DFT results

Within r²SCAN, TaNbMoAl9 in Fmm2 is found to have a cell length a of 5.401 angstrom, a length of lattice vector b of 8.455 angstrom and a unit cell dimension c of 16.21 angstrom.
Within r²SCAN, Zn on the In site (ZnIn) (site 1 of 3) in CoIn6 in P4/mmm (1 out of 24) is found to have a cell length a of 4.457 angstrom, a unit cell dimension c of 8.006 angstrom, a ⟨dNN⟩ (dopant site, 12-fold coordination) of 3.219 angstrom and a volumetric strain based on volume per atom of -1.647 %.
In on the Pt site (InPt) in L12 TiPt3 in Pm-3m (16.7% In doping) was studied in r²SCAN, where its cell length a equals 3.980 angstrom, its ⟨dNN⟩ (dopant site, 12-fold coordination) equals 2.815 angstrom and its volumetric strain based on volume per atom equals 4.609 %.
Within r²SCAN, IrPTe in Pbca is found to have a cell length a of 6.069 angstrom, a length of lattice vector b of 6.089 angstrom and a unit cell dimension c of 12.30 angstrom.
Pd4Si in Fdd2 was studied in GGA-PBEsol, where its cell length a equals 9.336 angstrom, its length of lattice vector b equals 10.79 angstrom and its unit cell dimension c equals 5.897 angstrom.
Co on the Ni site (CoNi) in Nb3Ni in Pm-3n (1 out of 8) was studied in r²SCAN, where its cell length a equals 5.068 angstrom, its ⟨dNN⟩ (dopant site, 12-fold coordination) equals 2.824 angstrom and its volumetric strain based on volume per atom equals -0.088 %.
Within r²SCAN, Hg on the Na site (HgNa) in NaHF2 (sodium bifluoride) in Pnnm (1 out of 8) is found to have a cell length a of 4.729 angstrom, a length of lattice vector b of 5.582 angstrom, a unit cell dimension c of 3.426 angstrom, a ⟨dNN⟩ (dopant site, 6-fold coordination) of 2.607 angstrom and a volumetric strain based on volume per atom of 5.420 %.
Within r²SCAN, Ru2NiAl2 in I4mm is found to have a cell length a of 2.955 angstrom and a unit cell dimension c of 14.64 angstrom.